When the reactant-side complex (gas-phase ligand exchange, WH2Br3 + SiH4 → WH3Br2 + SiH3Br) (2S+1 = 2) is calculated with ωB97M-V//ωB97X-D3(BJ) (remark: not checked against measurements; strong spin-orbit coupling is left out), the enthalpy at 298 K relative to the separated reactants is -14.3 kJ/mol.